Calculated properties

Fr₃RbNa₂Bi₂ [#156] by r2SCAN+SOC => r2SCAN gap with the coupling 0.00 eV
BaLaBiO₄ [#74] by r2SCAN+SOC => r2SCAN gap with the coupling 2.09 eV
Cs2PoF6 [P-3m1] by r2SCAN+SOC => r2SCAN gap with the coupling 4.00 eV
K2NHS2O6 [C2/c] by r2SCAN+SOC => r2SCAN gap with the coupling 6.04 eV